hydroxyl-terminated α-Al<sub>2</sub>O<sub>3</sub>(0001) at a bridging OH coverage of 15.3 nm⁻², surface O atom (bonded to 2 Al, and to Co of the adsorbate; accepting an H bond from O; 0.1 Å below the adsorbate-free surface's top heavy atom) beside the adsorbed product of the step O-H* + CoCp(CO)2 → O-Co(CO)2* + CpH, adsorption density 0.73 nm⁻² / PBEsol ΔSCF on r2SCAN+rVV10 geometries (remark: its lab check passed, but had no case like this; the product may have lower forms) / core-level O 1s binding energy (from the vacuum level of the adsorbate-free surface, calibrated to one measured line) 533.89 eV / core-level O 1s binding-energy shift (relative to the substrate's own line) -0.45 eV
bare Ge(100) p(2×2) surface with tilted dimers, O atom (bonded to C and Si; one of 3 alike) of intact adsorbed Si(OEt)4, adsorption density 0.78 nm⁻² / HSE06 ΔSCF on r2SCAN+rVV10 geometries (remark: its lab check passed, but had no case like this) / core-level O 1s binding energy (from the vacuum level of the adsorbate-free surface, calibrated to one measured line) 537.60 eV